Calculated properties

Crystal, System, Functional, Remark, Result
wurtzite ZnO(0001) with a bridging hydroxyl coverage of 5.6 OH/nm², "reaction OH* + NH3 → NH2* + H2O (surface group's replacement), surface cell area 1.08 nm²", r2SCAN+rVV10, the polar slab has an unscreened field; the product isn't quite the equation's, ZPE(separated products) − ZPE(separated reactants) -0.01 eV
"bare Si0.5Ge0.5(100) surface, buckled-dimer p(2×2) phase", "etch step COF2(g) → COF (on 1 Ge and 1 Si) + F (on 1 Si) (COF2 breaking its C-F bond), 1.22 nm² supercell", r2SCAN+rVV10, one random arrangement of the alloy, ZPE(product) − ZPE(separated reactants) 0.01 eV
amorphous SiO2 with 1.4 free OH per nm², "etch step (*O)3SiF + HF(g) + NH3(g) → (*O)2SiF2 + *OH + NH3(g) (HF breaking the Si-O back bond, with NH3 as the proton's relay), at the Si that starts bonded to F at 1.58, O at 1.62, O at 1.64 and O at 1.66 Å, whose 1.66 Å bond breaks, 1.45 nm² cell", r2SCAN+rVV10, "one patch of a glass that a learned potential made; one site of one small amorphous model; other bonds change too; the surface is metastable, as it has a lower form", ΔE_ZPE (separated reactants → separated products) 0.11 eV
"bare cubic TaN(100), distorted", "reaction BH3 → BH2* + H* (dissociative adsorption), surface cell area 1.54 nm²", r2SCAN+rVV10, a structure isn't fully relaxed; its electronic state is in doubt; the ideal slab's distortion is peculiar to this cell, "ZPE contribution to the overall reaction energy, from the separated reactants to the product 0.09 eV"
pristine (1-102) facet of α-Al2O3, "etch step (*Cl)2(*O)2AlCl → the surface without it + AlCl3(g) (AlCl3 leaving; once the site has reacted with 3 HCl), 1.22 nm² supercell", r2SCAN+rVV10, other bonds change too, "ZPE correction to the reaction energy, separated products -0.02 eV"
bare IrO2(110), "etch step *OH + *OH → *O + H2O(g) (H2O forming from OH and a neighbouring OH; once the site has reacted with 2 HCl), 1.20 nm² cell", r2SCAN+rVV10, a structure isn't fully relaxed; the initial surface may have a lower form, ZPE correction to ΔEr to the separated products -0.20 eV
clean AlN(0001)-(2×2) surface with Al adatoms, "reaction HCl(g) → Cl* + H* (dissociative adsorption; Cl goes to the Al rest atom and H to the Al adatom) at an adatom and the nearest rest atom (bare Al and bare Al), surface cell area 1.00 nm²", r2SCAN+rVV10, -, "ZPE contribution to the overall reaction energy, from the separated reactants to the product 0.07 eV"
amorphous SrTiO3, "reaction Ti-O + HCl → Ti-Cl + H-O of one molecule with one Ti-O bond, at one 1.79 Å bond picked for a low transition state, with the attacked Ti bonded to 5 O, and the leaving O to 2 Ti and 1 Sr at angles of 106° and 157° to the bond", r2SCAN+rVV10, a learned potential made the glass; other bonds change too; the molecule falls apart with no barrier; the attacked bond doesn't fully break, zero-point contribution to the energy of reaction (referenced to the isolated molecule and pristine glass) 0.16 eV